First-principles data

Task: estimate the PBEsol result for TaCoB2 (space group Pnma) (r2SCAN structure, axes b < a < c).
Answer: mean Fermi velocity v_F 2.26 ×10⁵ m/s

Q: What does r2SCAN give for NaAg2 (space group Fd-3m) (r2SCAN structure)?
A: The mean Fermi velocity v_F is 10.4 ×10⁵ m/s.

Q: What does HSE06 give for ZrNiH (space group Cmcm) (r2SCAN structure, axes a < c < b)?
A: The mean Fermi velocity v_F is 5.74 ×10⁵ m/s.

Task: estimate the r²SCAN with spin–orbit coupling result for Rh (space group Fm-3m) (r2SCAN structure).
Answer: mean Fermi velocity v_F 6.73 ×10⁵ m/s

Task: estimate the PBEsol result for LuCuSn (space group P63/mmc) (r2SCAN structure).
Answer: mean Fermi velocity v_F 6.08 ×10⁵ m/s

Task: estimate the HSE06 result for BaMg4Ge3 (space group P4/mmm) (r2SCAN structure) (remark: its Fermi surface is small, so slight doping could change this greatly).
Answer: mean Fermi velocity v_F 3.99 ×10⁵ m/s

Q: What does LAK give for half-Heusler ZrNiBi (r2SCAN structure)?
A: The mean Fermi velocity v_F is 4.82 ×10⁵ m/s.

Task: estimate the PBEsol result for Ti2SnC MAX phase (space group P63/mmc) (r2SCAN structure).
Answer: mean Fermi velocity v_F 5.36 ×10⁵ m/s

Q: What does PBEsol give for half-Heusler MgPdSb (r2SCAN structure)?
A: The mean Fermi velocity v_F is 8.80 ×10⁵ m/s.

Task: estimate the r2SCAN result for HfRhGe (space group P-62m) (r2SCAN structure).
Answer: mean Fermi velocity v_F 3.20 ×10⁵ m/s

Task: estimate the LAK result for CdPd3O4 (space group Pm-3n) (r2SCAN structure) (remark: it has a gap, or nearly one, in some functional, so may be no metal).
Answer: mean Fermi velocity v_F 1.93 ×10⁵ m/s

Task: estimate the LAK result for NaLi5Sn4 (space group R3m) (r2SCAN structure).
Answer: mean Fermi velocity v_F 5.71 ×10⁵ m/s